{"compound": "SiO2(101) (α-cristobalite, single SiOH: 4.9 nm⁻²)", "system": "C atom (in C6H18N3Si; bonded to 3 H and N; one of 6 alike) of the adsorbed product of the step O-H* + SiH(NMe2)3 → O-Si(NMe2)3* + H2, areal coverage of 0.61 per square nanometer", "method": "r2SCAN ΔSCF on r2SCAN+rVV10 geometries", "remark": "not checked against measurements; the product may have lower forms", "core-level C 1s binding-energy shift (relative to C bonded to 3 H and N in gaseous SiH(NMe2)3) [eV]": 0.05}
{"compound": "amorphous InGaZnO4 with one O atom replaced by Cl", "system": "O site with bonds of 1.90 Å to Ga, 2.13 Å to Zn, and 2.18 and 2.25 Å to In before substitution", "method": "HSE", "remark": "a learned potential made the glass; not checked against measurements; one site in one model; includes a lasting rearrangement of the glass", "Fermi level, counted upwards from the conduction band minimum, at which the ion takes two electrons and parts into a neutral O vacancy and a distant ion (charge +1) [eV]": 0.67}
{"compound": "ZrSiO4", "space_group": "I41/amd", "system": "F on O's site next to interstitial H, charge -1, spin 1/2, about C1 symmetry, nucleus: F with 1 Si at 1.96 Å, 1 H at 2.03 Å and 2 Zr at 2.25 to 2.30 Å, part of the defect, 2.3 Å from the atom with the most spin", "method": "PBEsol on HSE06 geometries", "net spin on the atom (in its Voronoi cell) [electrons]": 0.022}
{"compound": "(001) face of bare monoclinic ZrO2", "system": "ordered monolayer of the sulfonic acid C10H5F17O3S (R-SO3H → RSO3* + H*, R = 1H,1H,2H,2H-perfluorodecyl, H* on a surface anion), 1.86 × 10¹⁴ molecules/cm², 1 per cell", "method": "BEEF-vdW on rev-vdW-DF2 geometries", "remark": "this kind of calculation missed its lab check; such changes were mostly too negative; the surface may rebuild to a lower form; includes a rearrangement of the surface", "change in work function on coating (the step in the vacuum level, with no band bending) [eV]": -0.26}
{"compound": "ferroelectric orthorhombic HfO2", "system": "Sr–Sr complex (Sr_Hf–Sr_Hf), charge 0, spin 1, about C1 symmetry, nucleus: O with 1 O at 1.46 Å, 2 Hf at 2.09 to 2.56 Å and 2 Sr at 2.39 to 2.48 Å, part of the defect, 3.35 Å from the atom with the most spin", "method": "HSE", "remark": "the electron may be partly the host's own", "principal ¹⁷O hyperfine value (smallest in size) [MHz]": -0.39, "principal ¹⁷O hyperfine value (middle in size) [MHz]": 0.51, "principal ¹⁷O hyperfine value (largest in size) [MHz]": 0.68, "core-polarization part of the isotropic ¹⁷O hyperfine coupling [MHz]": 0.14}
{"compound": "zinc blende AlP", "system": "substitutional Pd impurity at the Al site", "method": "HSE", "distance from the Pd atom to its nearest neighbour, P (charge -2) [Å]": 2.36, "displacement of the Pd atom from the lattice site (charge -2) [Å]": 0.06}
{"compound": "monoclinic Ga2O3", "system": "substitutional As impurity at the Ga site, Ga site, CN = 6 (O), d_avg = 2.00 Å, M = 1 μB (q = +1), 0 μB (q = 0), metastable at q = +1", "method": "HSE", "remark": "one charge is never the lowest (negative U); such values missed their lab check", "relaxation energy (charge +1, from the geometry of charge 0) [eV]": 1.25, "Huang Rhys factor (charge +1, from the geometry of charge 0)": 28, "effective phonon energy (charge +1, along the +1/0 configuration coordinate) [meV]": 39, "relaxation energy (charge 0, from the geometry of charge +1) [eV]": 1.25, "Huang Rhys factor (charge 0, from the geometry of charge +1)": 30, "effective phonon energy (charge 0, along the +1/0 configuration coordinate) [meV]": 36}
{"compound": "Si0.5Ge0.5(100)-(2×1), with one H on each dimer atom", "system": "band of the antisymmetric C-H stretch of CH3 bonded to N (the lower in wavenumber of 2 such; 5 modes per cell) at the reacting site after the step Si-H* + Hf(NEtMe)4 → Si-Hf(NEtMe)3* + HNEtMe, 1.2 nm² cell", "method": "r2SCAN+rVV10", "remark": "one random arrangement of the alloy; the product may have lower forms", "harmonic wavenumber (intensity-weighted mean) [cm-1]": 2987, "anharmonic wavenumber (Morse estimate) [cm-1]": 2852, "harmonic wavenumber with D in place of H [cm-1]": 2209}